Simulation summary

We ran r2SCAN meta-GGA on Au on Ti's site in tetragonal PbTiO3 (space group P4mm) and found that its distance from the Au atom to its nearest neighbour, O (charge -1) is 1.99 Å, its displacement of the Au atom from the lattice site (charge -1) is 0.24 Å, its distance from the Au atom to its nearest neighbour, O (charge -3) is 1.99 Å and its displacement of the Au atom from the lattice site (charge -3) is 1.03 Å.
When the gold interstitial in ordered Hf0.5Zr0.5O2 (space group P21) (chemically ordered alloy) is calculated with DD-RSH-CAM (remark: this charge state isn't settled), the distance from the Au atom to its nearest neighbour, O (charge -2) is 2.47 Å and the distance from the Au atom to its nearest neighbour, Zr (charge -3) is 2.43 Å.